DFT results

Within r²SCAN+rVV10, planar-constrained hexagonal h-AlN with 27.1% of the cations replaced by Sc (film constrained in plane to the (0001) net of the wurtzite phase, equibiaxial strain -1%, alloy modeled by one Al35Sc13N48 SQS) is found to have a unit-cell volume per cation site of 19.99 Å^3, a c/a axial ratio of 1.414 and a mean of the two in-plane normal stresses (positive in tension) of -35.2 GPa.
Within r²SCAN+rVV10, vacancy-compensated antipolar Pbca-Hf0.5Zr0.5O2 (6.25 cation% Al, 6.25 cation% Ga, 3.12% of O sites vacant) (no applied stress, one SQS realization with cell contents Hf14Zr14Al2Ga2O62) is found to have a unit-cell volume per cation site of 32.67 Å^3.
tetragonal (P42/nmc) Hf0.5Zr0.5O2 (clamped to the polar phase's (001) plane at -2% biaxial strain, in its own lowest orientation, one quasi-random Hf16Zr16O64 cell) was studied in r²SCAN+rVV10, where its unit-cell volume per cation site equals 33.09 Å^3 and its mean of the two in-plane normal stresses (positive in tension) equals -2.7 GPa.
cerium-doped Hf0.25Zr0.75O2, antipolar orthorhombic phase (Pbca), dopant concentration 6.25% of cation sites (no applied stress, one SQS realization with cell contents Zr23Hf7Ce2O64) was studied in r²SCAN+rVV10, where its unit-cell volume per cation site equals 33.94 Å^3.
polar o-ZrO2 with 12.5% of the cations replaced by Y, placed by filling adjacent cation planes normal to its b axis in turn, and 3.12% of the O sites vacant for compensation (Zr28Y4O62 cell relaxed to zero stress, spatially uniform P reversal passing through the tetragonal configuration) was studied in r²SCAN+rVV10 (remark: the polar phase is strongly distorted; includes an atom's hop to another site), where its volume per cation site (TS) equals 34.29 Å^3 and its calculated Eg (at the transition state) equals 4.34 eV.
Within r²SCAN+rVV10, antipolar orthorhombic (Pbca) Hf0.5Zr0.5O2 with Al on 9.38% of the cation sites and P on 9.38% of the cation sites (stress-free, one quasi-random Hf13Zr13Al3P3O64 cell) is found to have a unit-cell volume per cation site of 32.95 Å^3.
polar orthorhombic (space group No. 29) ZrO2 co-substituted with Al (3.12% of cation sites) and Y (3.12% of cation sites) plus compensating O-site vacancies (1.56% of O sites) (fully relaxed, one Zr30AlYO63 SQS, uniform shift-across (SA) switching path through Pbcm, O passing through the cation planes) was studied in r²SCAN+rVV10, where its volume per cation site (TS) equals 33.21 Å^3 and its calculated Eg (at the transition state) equals 3.92 eV.
P42/nmc-phase ZrO2 whose cation sites are 6.25% La and whose O sites are 1.56% vacant, the vacancies compensating the dopant (Zr30La2O63 SQS supercell, one configuration, matched to the polar phase's (111) plane at +2% biaxial strain, own lowest-energy orientation) was studied in r²SCAN+rVV10 (remark: the tetragonal cell is distorted, and is tetragonal only on average), where its unit-cell volume per cation site equals 34.92 Å^3 and its mean of the two in-plane normal stresses (positive in tension) equals 3.6 GPa.
Within r²SCAN+rVV10, monoclinic (P21/c) ZrO2 with Mg on 6.25% of the cation sites and compensating vacancies on 3.12% of the O sites (clamped to the polar phase's (001) plane at +2% biaxial strain, in its own lowest orientation, one quasi-random Zr30Mg2O62 cell) is found to have a unit-cell volume per cation site of 35.03 Å^3 and a mean of the two in-plane normal stresses (positive in tension) of 0.6 GPa.
rocksalt-structured AlN with substitutional Sc at a cation fraction of 8.33% (no applied stress, one SQS realization with cell contents Al44Sc4N48) was studied in r²SCAN+rVV10, where its unit-cell volume per cation site equals 16.99 Å^3.
tetragonal P42/nmc Hf0.5Zr0.5O2 with Nb substituting 12.5% of the cation sites and N substituting 6.25% of the anion sites (no applied stress, one SQS realization with cell contents Hf14Zr14Nb4O60N4) was studied in r²SCAN+rVV10, where its unit-cell volume per cation site equals 33.44 Å^3.
polar orthorhombic (Pca21) ZrO2 with Co on 6.25% of the cation sites and compensating vacancies on 3.12% of the O sites (stress-free, one quasi-random Zr30Co2O62 cell, uniform polarization reversal through the tetragonal structure) was studied in r²SCAN+rVV10, where its volume per cation site (TS) equals 33.78 Å^3 and its calculated Eg (at the transition state) equals 2.19 eV.
calcium- and titanium-codoped wurtzite GaN, with 16.7% and 16.7% of cation sites occupied, respectively (stress-free, one Ga32Ca8Ti8N48 SQS, homogeneous ferroelectric reversal along the path through the layered-hexagonal nonpolar reference) was studied in r²SCAN+rVV10, where its volume per cation site (TS) equals 23.72 Å^3, its c/a ratio at the transition state equals 1.335 and its calculated Eg (at the transition state) equals 1.18 eV.
Within r²SCAN+rVV10, tellurium-doped ZrO2 in the polar Pca2_1 phase, Te on 3.12% of cation sites (no applied stress, one quasirandom Zr31TeO64 supercell, lowest-energy route found for polarity inversion of 32 f.u., path unconstrained) is found to have a volume per cation site (TS) of 34.09 Å^3 and a calculated Eg (at the transition state) of 3.71 eV.
Ga- and Ta-codoped o-ZrO2 (Pca2₁), Ga at 3.12% and Ta at 3.12% of the cation sublattice (σ = 0, Zr30GaTaO64 SQS (one configuration), homogeneous P reversal through P4_2/nmc) was studied in r²SCAN+rVV10, where its volume per cation site (TS) equals 33.88 Å^3 and its calculated Eg (at the transition state) equals 4.33 eV.
Within r²SCAN+rVV10, Lu- and Nb-codoped o-HfO2 (Pca2₁), Lu at 12.5% and Nb at 12.5% of the cation sublattice (no applied stress, one SQS realization with cell contents Hf24Lu4Nb4O64) is found to have a unit-cell volume per cation site of 33.26 Å^3 and an average anion off-centring along the polar direction, relative to the fluorite sites of 0.288 Å.